compound  space group  method  MLIP-relaxed volume (no DFT relaxation) [Å³ per atom]  MLIP formation energy (MLIP-relaxed structure, no DFT relaxation) [eV per atom]  ML-potential decomposition energy (negative if stable, structure relaxed by the potential and not by DFT) [meV atom⁻¹]
triclinic Ag1 F5 Zn1  P-1  a learned potential, on a structure that the potential relaxed and DFT didn't  13.37  -1.634  25
monoclinic Ge5 Rh3 Sc2  C2/c  a learned potential, on a structure that the potential relaxed and DFT didn't  16.59  -0.680  91